Computed values

one-shot HSE06 on r2SCAN+rVV10 orbitals and geometries predicts that a Pca2_1 ZrO₂ (001) slab in vacuum (6 cation layers) (polar axis along c, uptake of 4 H₂O per face per 27 Å² cell, face polarity as cut) (remark: the same calculation in r2SCAN+rVV10 missed its lab check; the film left that phase as it relaxed, and what it became depends on the search; rough, as the bare film leaves this phase) has an energy change from the bare film (per H2O taken up, negative if favorable) of -0.939 eV. PBEsol on r2SCAN+rVV10 geometries predicts that an unsupported 8-cation-layer Hf₀.₅Zr₀.₅O₂ (100) slab cleaved from the tetragonal P42/nmc phase (indices in the a, b, c = 3.6, 3.6, 5.2 Å setting, Hf/Zr alternating plane by plane, after adsorption of 2 H₂O per side per 37 Å² cell) (remark: the same calculation in r2SCAN+rVV10 missed its lab check; rough, as the bare film leaves this phase) has an energy change from the bare film (per H2O taken up, negative if favorable) of -1.300 eV. PBEsol on r2SCAN+rVV10 geometries gives a Pca2_1 HfO₂ (111) slab in vacuum (5 cation layers) (polar axis along c, 1 H₂O adsorbed on each surface per 45 Å² cell) (remark: the same calculation in r2SCAN+rVV10 missed its lab check; includes the effect of the field from its faces' net charge) an energy change from the bare film (per H2O taken up, negative if favorable) of -1.620 eV.